Compound, Symmetry, Functional, Result
TiPtSi (210), No. 62, r²SCAN, E_surf 1.9 J/m²
SrCuZn(PO4)2, No. 2, r2SCAN+U+rVV10, formation energy from the elements -2.4 eV atom⁻¹